* Sr3Sn2S7 (Pbam): r2SCAN meta-GGA first-order pressure coefficient of the electronic gap 23.0 meV/GPa, computed volume deformation potential of the band gap aV -1.06 eV, computed hydrostatic deformation potential of the lowest direct gap (dE/d ln V) -1.72 eV, bulk modulus (K) 46.0 GPa
* SrZnV2O7 (P21/c): r2SCAN meta-GGA first-order pressure coefficient of the electronic gap 11.8 meV/GPa, computed volume deformation potential of the band gap aV -0.98 eV, computed hydrostatic deformation potential of the lowest direct gap (dE/d ln V) -1.09 eV, bulk modulus (K) 82.6 GPa
* ordered Ga0.875Al0.125P (No. 216): r2SCAN meta-GGA first-order pressure coefficient of the electronic gap -17.8 meV/GPa, computed volume deformation potential of the band gap aV 1.56 eV, bulk modulus (K) 88.0 GPa
* Ca1 O6 Rh1 Sr3 (No. 167): r2SCAN meta-GGA first-order pressure coefficient of the electronic gap -9.5 meV/GPa, computed volume deformation potential of the band gap aV 1.06 eV, computed hydrostatic deformation potential of the lowest direct gap (dE/d ln V) 0.91 eV, fractional change in magnetic moment per fractional change in volume 0.13, bulk modulus (K) 112 GPa
* C12H11Br2NO2 (P-1): r²SCAN+rVV10 first-order pressure coefficient of the electronic gap -94.8 meV/GPa, computed volume deformation potential of the band gap aV 1.21 eV, computed hydrostatic deformation potential of the lowest direct gap (dE/d ln V) 1.21 eV, bulk modulus (K) 12.8 GPa
* Ag1 Ba2 Mo1 O6 (No. 12): r2SCAN meta-GGA first-order pressure coefficient of the electronic gap -6.8 meV/GPa, computed volume deformation potential of the band gap aV 0.82 eV, computed hydrostatic deformation potential of the lowest direct gap (dE/d ln V) 0.89 eV, fractional change in magnetic moment per fractional change in volume -0.09, bulk modulus (K) 119 GPa
* trechmannite AgAsS2: r2SCAN meta-GGA first-order pressure coefficient of the electronic gap -121 meV/GPa, computed volume deformation potential of the band gap aV 3.36 eV, computed hydrostatic deformation potential of the lowest direct gap (dE/d ln V) 1.91 eV, bulk modulus (K) 27.7 GPa
* Al12 B4 Fe1 Mg3 O36 Si4 (No. 6): r²SCAN+U first-order pressure coefficient of the electronic gap -5.5 meV/GPa, computed volume deformation potential of the band gap aV 0.83 eV, computed hydrostatic deformation potential of the lowest direct gap (dE/d ln V) 0.83 eV, fractional change in magnetic moment per fractional change in volume 0.00, bulk modulus (K) 150 GPa
* C15H12O2 (No. 4): r²SCAN+rVV10 first-order pressure coefficient of the electronic gap -120 meV/GPa, computed volume deformation potential of the band gap aV 1.47 eV, computed hydrostatic deformation potential of the lowest direct gap (dE/d ln V) 1.33 eV, bulk modulus (K) 12.2 GPa
* O3 V1 Y1 (No. 74): r²SCAN+U first-order pressure coefficient of the electronic gap 4.3 meV/GPa, computed volume deformation potential of the band gap aV -0.78 eV, computed hydrostatic deformation potential of the lowest direct gap (dE/d ln V) -0.04 eV, fractional change in magnetic moment per fractional change in volume 0.25, bulk modulus (K) 180 GPa
* As4 Ba3 P2 Sr3 (No. 189): r²SCAN+rVV10 first-order pressure coefficient of the electronic gap 12.6 meV/GPa, computed volume deformation potential of the band gap aV -0.53 eV, computed hydrostatic deformation potential of the lowest direct gap (dE/d ln V) 0.43 eV, bulk modulus (K) 42.1 GPa
* Pb8Ti8O23 (Pm): r²SCAN+U first-order pressure coefficient of the electronic gap -461 meV/GPa, computed volume deformation potential of the band gap aV 9.55 eV, bulk modulus (K) 20.7 GPa
* CuHgSeBr (Pmma): r²SCAN+rVV10 first-order pressure coefficient of the electronic gap 65.1 meV/GPa, computed volume deformation potential of the band gap aV -2.38 eV, computed hydrostatic deformation potential of the lowest direct gap (dE/d ln V) -2.38 eV, bulk modulus (K) 36.6 GPa
* Ge1 In2 O6 Zn1 (No. 146): r2SCAN meta-GGA first-order pressure coefficient of the electronic gap 30.9 meV/GPa, computed volume deformation potential of the band gap aV -4.44 eV, computed hydrostatic deformation potential of the lowest direct gap (dE/d ln V) -4.64 eV, bulk modulus (K) 144 GPa
* Au1 La1 Se1 Sr1 Te2 (No. 63): r²SCAN+rVV10 first-order pressure coefficient of the electronic gap -10.9 meV/GPa, computed volume deformation potential of the band gap aV 0.51 eV, computed hydrostatic deformation potential of the lowest direct gap (dE/d ln V) 0.51 eV, bulk modulus (K) 46.8 GPa
* chromium carbodiimide (Cr2(CN2)3) (No. 167): r2SCAN meta-GGA first-order pressure coefficient of the electronic gap 9.0 meV/GPa, computed volume deformation potential of the band gap aV -0.82 eV, computed hydrostatic deformation potential of the lowest direct gap (dE/d ln V) -1.03 eV, fractional change in magnetic moment per fractional change in volume 0.21, bulk modulus (K) 90.4 GPa